DFT results

gaseous Rh(acac)Cl2, acac: acetylacetonate by r2SCAN-D4//ωB97X-D3(BJ) → energy of the singlet state with respect to the triplet state 23.7 kJ/mol
gaseous Ir(SiCl3)Cl2 by PW6B95-D3(BJ)//ωB97X-D3(BJ) (remark: strong spin-orbit coupling is left out) → energy of the singlet state with respect to the triplet state 15.9 kJ/mol
gaseous V(CH3NCH2)(N(CH3)2)3 by r2SCAN-D4//ωB97X-D3(BJ) (remark: a ground state's spin is unsure) → energy of the singlet state with respect to the triplet state -42.0 kJ/mol
gaseous CuO(acac), acac: acetylacetonate by PW6B95-D3(BJ)//ωB97X-D3(BJ) (remark: the singlet is spin-contaminated, so the true gap may be twice this) → energy of the singlet state with respect to the triplet state 21.2 kJ/mol
gaseous Rh(N(CH3)2)Cl2 by PW6B95-D3(BJ)//ωB97X-D3(BJ) (remark: a ground state's spin is unsure) → energy of the singlet state with respect to the triplet state -1.3 kJ/mol
gaseous Mo(SiH3O)(acac)2(OH), acac: acetylacetonate by PBE0-D3(BJ)//ωB97X-D3(BJ) (remark: the singlet is spin-contaminated, so the true gap may be twice this) → energy of the singlet state with respect to the triplet state 34.5 kJ/mol
gaseous IrHCl3I by PW6B95-D3(BJ)//ωB97X-D3(BJ) (remark: the singlet is spin-contaminated, so the true gap may be twice this; strong spin-orbit coupling is left out) → energy of the singlet state with respect to the triplet state 5.0 kJ/mol